Crystal & Symmetry & Theory & E$_{f}$ [eV atom⁻¹] \\
\hline
Ta3Co3Rh2 & Amm2 & DFT (r2SCAN) & -0.21 \\
Mg6InSn & P4/mmm & optB88-vdW & -0.11 \\